[r2SCAN+rVV10] Ba2La2Se5 [Cmce], at 300 K: phonon frequency below which 50% of the heat is carried = 37 cm⁻¹, phonon frequency below which 90% of the heat is carried = 108 cm⁻¹